First-principles data

Task: estimate the PBEsol result for TaNbO5 in Pm, no. 6 (-0.75% isotropic strain within the (001) plane).
Answer: lattice constant a 3.811 Å, lattice constant b 3.827 Å, lattice constant c 6.809 Å, density 6.156 g/cm³, mean distance to the nearest neighbour 1.910 Å and shortest distance from Nb to its first shell of neighbours 1.868 Å

Q: What does PBE give for NbTaN2 in P-6m2, no. 187?
A: The lattice constant a is 2.976 Å, the lattice constant c is 16.80 Å, the density is 11.67 g/cm³, the mean distance to the nearest neighbour is 2.211 Å, the shortest distance from Ta to its first shell of neighbours is 2.208 Å and the longest distance from Ta to its first shell of neighbours is 2.224 Å.

Task: estimate the PBEsol result for TaNbCN in R3m, no. 160 (+1% isotropic strain within the (0001) plane).
Answer: lattice constant a 3.156 Å, lattice constant c 15.25 Å, density 11.35 g/cm³, mean distance to the nearest neighbour 2.189 Å, shortest distance from Ta to its first shell of neighbours 2.163 Å and longest distance from Ta to its first shell of neighbours 2.252 Å

Task: estimate the PBE result for Co3NiAl4 in R3, no. 146 (under uniaxial strain of -1% in the [11-20] direction).
Answer: lattice constant a 6.515 Å, lattice constant c 7.979 Å, density 5.873 g/cm³, mean distance to the nearest neighbour 2.391 Å, shortest distance from Co to its first shell of neighbours 2.377 Å and longest distance from Co to its first shell of neighbours 2.896 Å